First-principles data

## initially bare 4H-SiC(11-20) after adsorption of 14.9 F per nm², reaction 1/2 F2(g) → F(surface), surface area of 1.07 nm² per cell
rev-vdW-DF2//r²SCAN+rVV10 results
remark: r2SCAN+rVV10 missed its lab check on metals; a rebuilt layer, which a real surface needn't reach
coverage-averaged reaction energy, 0 → this coverage: -4.21 eV
mean energy change of the reaction on going from 11.2 nm⁻² to this coverage: -3.71 eV

## initially bare ZrN(100), after adsorbing 7.2 Br per nm², reaction HBr(g) → Br(surface) + 1/2 H2(g), 0.84 nm² cell
rev-vdW-DF2//r²SCAN+rVV10 results
remark: not checked against measurements
coverage-averaged reaction energy, 0 → this coverage: -1.93 eV

## Ge(100)-(2×1):H (one H on each dimer atom) with 0.8 H per nm² replaced by Br, reaction H(surface) + HBr(g) → Br(surface) + H2(g), surface area of 1.28 nm² per cell
r²SCAN+rVV10 results
remark: this method missed its lab check on metals
coverage-averaged reaction energy, 0 → this coverage: -0.89 eV

## initially bare Ag(111), after adsorbing 1.2 N per nm², reaction NH3(g) → N(surface) + 3/2 H2(g), 0.86 nm² cell
RPBE//r²SCAN+rVV10 results
remark: r2SCAN+rVV10 missed its lab check
coverage-averaged reaction energy, 0 → this coverage: 4.13 eV

## Si(100)-(2×1):Br (one Br on each dimer atom) with 0.8 Br per nm² replaced by F, reaction Br(surface) + HF(g) → F(surface) + HBr(g), surface area of 1.18 nm² per cell
RPBE//r²SCAN+rVV10 results
remark: r2SCAN+rVV10 missed its lab check on metals
coverage-averaged reaction energy, 0 → this coverage: -0.38 eV

## diamond(111), with one H on each top C atom, after adsorbing 4.6 H per nm², reaction H(g) → H(surface), surface area of 0.88 nm² per cell
rev-vdW-DF2//r²SCAN+rVV10 results
remark: r2SCAN+rVV10 missed its lab check on metals; a rebuilt layer, which a real surface needn't reach
coverage-averaged reaction energy, 0 → this coverage: -1.59 eV

## F-substituted hydroxylated MgO(111) (13.1 bridging OH/nm² before substitution, 1.1 OH/nm² replaced), reaction OH(surface) + HF(g) → F(surface) + H2O(g), surface area of 0.92 nm² per cell
RPA@PBEsol//r²SCAN+rVV10 results
remark: not checked against measurements
coverage-averaged reaction energy, 0 → this coverage: -0.94 eV

## Br-covered GaAs(110) at a coverage of 8.9 Br atoms/nm², starting from the clean surface, reaction Br(g) → Br(surface), surface area of 1.35 nm² per cell
rev-vdW-DF2//r²SCAN+rVV10 results
remark: r2SCAN+rVV10 missed its lab check on metals; a rebuilt layer, which a real surface needn't reach
coverage-averaged reaction energy, 0 → this coverage: -2.63 eV

## initially bare Rh(100), after adsorbing 13.9 S per nm², reaction H2S(g) → S(surface) + H2(g), 1.15 nm² cell
rev-vdW-DF2//r²SCAN+rVV10 results
remark: r2SCAN+rVV10 missed its lab check; a rebuilt layer, which a real surface needn't reach; r2SCAN+rVV10's magnetism here may be an artefact
coverage-averaged reaction energy, 0 → this coverage: -1.49 eV

## GaN (10-10) slab with every top Ga bonded to one OH and every top N to one H, plus 8.1 adsorbed HF per nm², reaction HF(g) → HF(surface, split or whole), surface area of 0.99 nm² per cell
r²SCAN+rVV10 results
remark: not checked against measurements; a rebuilt layer, which a real surface needn't reach
coverage-averaged reaction energy, 0 → this coverage: -1.18 eV
mean energy change of the reaction on going from 6.1 nm⁻² to this coverage: -1.16 eV

## initially clean amorphous Al$_2$O$_3$ with 5.4 O atoms per nm² replaced by S, reaction O(surface) + H2S(g) → S(surface) + H2O(g), surface area of 1.11 nm² per cell
RPBE//r²SCAN+rVV10 results
remark: not checked against measurements; a rebuilt layer, which a real surface needn't reach; one patch of a glass that a learned potential made
coverage-averaged reaction energy, 0 → this coverage: 0.50 eV
mean energy change of the reaction on going from 2.7 nm⁻² to this coverage: 0.88 eV